First-principles data

- Co4FePtNi12 (space group P-1), -2% uniaxial strain along [100]: PBEsol+DMFT calculated VBM–CBM gap 0.00 eV
- Mg4S2SeTe (space group P3m1): HSE06@PBE calculated VBM–CBM gap 2.24 eV
- BaLaS2F (space group P4/nmm, tetragonal), using the BaLaSe2F cell parameters: PBEsol calculated VBM–CBM gap 0.65 eV
- ZnY2SnN4 (space group I-42m, tetragonal): evGW0@PBEsol calculated VBM–CBM gap 1.40 eV
- Ti6Al2PN (space group C2/m, monoclinic): HSE06 calculated VBM–CBM gap 0.00 eV
- Cu3AsSe4 (space group P-43m, cubic), under uniaxial strain of -2% in the [001] direction: vdW-DF-C09 calculated VBM–CBM gap 0.00 eV [experiment: unstrained Cu3AsSe4 (I-42m): band gap 0.88 eV (298 K)]
- LuFeSi (space group Pnma, orthorhombic): PBEsol calculated VBM–CBM gap 0.00 eV
- KAlO2 (space group Pbca, orthorhombic), under biaxial strain of +1.6% in the (001) plane, other dimensions fixed: HSE06 calculated VBM–CBM gap 5.61 eV
- YVNO (space group P4/mmm, tetragonal): PBEsol calculated VBM–CBM gap 0.23 eV
- Co (space group Fm-3m, cubic), -3% strain along [001], no Poisson relaxation: LDA calculated VBM–CBM gap 0.00 eV [experiment: unstrained Co (A1, Fm-3m): band gap 0 eV (metallic, no gap)]
- WMo3SSe7 (space group Pm, monoclinic): HSE06+D3(BJ) calculated VBM–CBM gap 1.40 eV
- NaFe2BiO6 (space group R3, rhombohedral), FM state: HSE06 calculated VBM–CBM gap 0.42 eV
- Si5Ge3Sn2 (space group Cm, monoclinic), under uniaxial strain of +1.5% in the [001] direction: PBEsol calculated VBM–CBM gap 0.00 eV
- Si3As4 (space group P-43m), -4.5% uniaxial strain along [111]: GLLB-SC calculated VBM–CBM gap 0.59 eV
- Mg6SSeTe4 (space group P3m1, trigonal): HSE06 calculated VBM–CBM gap 2.67 eV
- SiC (space group P3m1, trigonal): r2SCAN calculated VBM–CBM gap 2.12 eV [experiment: SiC (α, P63mc): band gap 3.03 eV (0 K)]
- C4H10F4SnS2 (space group P21/c, monoclinic): r2SCAN+D3(BJ) calculated VBM–CBM gap 4.70 eV
- Ru2IrO6 (space group P-3m1, trigonal), -1.6% biaxial strain parallel to (0001): HSE06 calculated VBM–CBM gap 0.00 eV
- Ge3ZnS3Se (space group R3m, rhombohedral): LDA calculated VBM–CBM gap 0.00 eV
- TiCrB4 (space group P6/mmm, hexagonal), using the MnCrB4 cell parameters: HSE06 calculated VBM–CBM gap 0.00 eV
- BaMgAu2Zn (space group F222), I-4m2 order: BEEF-vdW calculated VBM–CBM gap 0.00 eV
- Ga2Se2Te (space group R3m, rhombohedral), using the Sb2Se2Te cell parameters: HSE06 calculated VBM–CBM gap 0.00 eV
- Mo3S5Se (space group R3, rhombohedral), using the Sn3S5Se cell parameters: rev-vdW-DF2 calculated VBM–CBM gap 0.26 eV
- CsLaSi2O6 (space group P4/mmm, tetragonal): rSCAN calculated VBM–CBM gap 2.07 eV